Ga4Se3S in Pmc2_1, no. 26, Br_Se (site 3 of 3), sublattice concentration 1/12 by HLE16 -> calculated widest gap near the Fermi level 1.348 eV, calculated gap between filled and empty levels 0.000 eV
LiSbS in P21/m, (010) surface, 10.9 Å film by PET-MAD-S 1.6 (machine-learned potential) (remark: doubtful: the cells may differ in a second way, such as a distortion that only some of them made, so their differences needn't come from the stated change) -> surface energy 0.45 J/m2